monoclinic O8 Pt2 Sn1 Zn2 in Pm, no. 6
functional: DFT-HSE06
calculated bandgap: 2.42 eV

CsK2AsTe3 in P213, temperature: 300
functional: Boltzmann equation in PET-MAD, on a structure that the potential relaxed and DFT didn't
average κL at 300 K (MLIP, BTE): 0.26 W/(m·K)
largest principal value of the lattice thermal conductivity tensor at 300 K (machine learning interatomic potential, phonon BTE): 0.26 W/(m·K)
smallest principal value of the MLIP-based BTE lattice thermal conductivity tensor at 300 K: 0.26 W/(m·K)
κL,max/κL,min at 300 K (MLIP, BTE): 1.00
average lattice thermal conductivity without isotope scattering at 300 K from the Boltzmann transport equation with a machine-learned interatomic potential: 0.26 W/(m·K)
MLIP-BTE average phonon linewidth normalized by frequency at 300 K: 4.80 %